surface reaction MoF₅(ads) + AlH₃(ads) → AlH₃F(ads) + MoF₄(ads) on Mo(110)
functional: harmonic transition-state theory on optB88-vdW//rev-vdW-DF2
remark: the same calculation in rev-vdW-DF2 missed its lab check on barriers; a reactant or product has no intact minimum; further bonds break past the saddle
base-10 logarithm of the per-site forward rate constant in s⁻¹ at 200 °C and unit coverages: 5.2
base-10 logarithm of the per-site forward rate constant in s⁻¹ at 300 °C and unit coverages: 6.6
base-10 logarithm of the per-site forward rate constant in s⁻¹ at 400 °C and unit coverages: 7.5

CH₃C(C)C(C)CH₃* dissociation to CH₃C(C)C(C)CH₂* + H* at the (101̄1) surface of ruthenium
functional: harmonic transition-state theory on RPBE//rev-vdW-DF2
log₁₀ of the forward rate constant kf (s⁻¹) at 200 °C: 3.4
log₁₀ of the forward rate constant kf (s⁻¹) at 300 °C: 5.0
log₁₀ of the forward rate constant kf (s⁻¹) at 400 °C: 6.1
log10 of the site-normalized backward rate constant in s⁻¹ at unit coverages, 300 °C: 7.4

reaction Ir(acac)3* → Ir(acac)2* + acac* on Ir(111) precovered with 3.7 NH per nm², 1.61 nm² cell, acac: acetylacetonate
functional: harmonic transition-state theory on r2SCAN+rVV10//rev-vdW-DF2
remark: the same calculation in rev-vdW-DF2 missed its lab check on clean surfaces' barriers; the search may have missed a lower arrangement of the layer; may be too fast, as any rise to the separated fragments isn't counted
log₁₀ of the forward rate constant kf (s⁻¹) at 200 °C: 0.3
log₁₀ of the forward rate constant kf (s⁻¹) at 300 °C: 1.9
log₁₀ of the forward rate constant kf (s⁻¹) at 400 °C: 3.1
log10 of the reactive sticking coefficient at 300 °C, neglecting site blocking by the layer: -4.8

CO₂* dissociation to CO* + O* at the (111) surface of rhodium
functional: harmonic transition-state theory on optB88-vdW//rev-vdW-DF2
remark: the same calculation in rev-vdW-DF2 missed its lab check on barriers
log₁₀ of the forward rate constant kf (s⁻¹) at 200 °C: 5.8
log₁₀ of the forward rate constant kf (s⁻¹) at 300 °C: 6.7
log₁₀ of the forward rate constant kf (s⁻¹) at 400 °C: 7.3
log10 of the site-normalized backward rate constant in s⁻¹ at unit coverages, 300 °C: 1.0
log₁₀ of the surface reaction probability per collision from the gas phase at 300 °C: -5.3

the reaction Si2H6* → 2 SiH3* on Si-terminated hexagonal MoSi2(10-11)
functional: harmonic transition-state theory on RPBE//rev-vdW-DF2
remark: the saddle is mainly another motion than the bond's breaking; the reactant is unbound in this method, so this means little
log₁₀ of the forward rate constant kf (s⁻¹) at 200 °C: 0.3
log₁₀ of the forward rate constant kf (s⁻¹) at 300 °C: 2.2
log₁₀ of the forward rate constant kf (s⁻¹) at 400 °C: 3.6

SiHCl₃_ads → SiHCl₂_ads + Cl_ads on silicon-terminated CoSi₂(111)
functional: harmonic transition-state theory on RPBE//rev-vdW-DF2
remark: the reactant is unbound in this method, so this means little
log₁₀ of the forward rate constant kf (s⁻¹) at 200 °C: -1.6
log₁₀ of the forward rate constant kf (s⁻¹) at 300 °C: 0.8
log₁₀ of the forward rate constant kf (s⁻¹) at 400 °C: 2.5

elementary step MoO₂(NH₃)* → MoO₂* + NH₃* on the Mo/N termination of β-Mo₂N(001)
functional: harmonic transition-state theory on optB88-vdW//rev-vdW-DF2
remark: the same calculation in rev-vdW-DF2 missed its lab check on barriers
log₁₀ of the forward rate constant kf (s⁻¹) at 200 °C: 6.4
log₁₀ of the forward rate constant kf (s⁻¹) at 300 °C: 7.5
log₁₀ of the forward rate constant kf (s⁻¹) at 400 °C: 8.3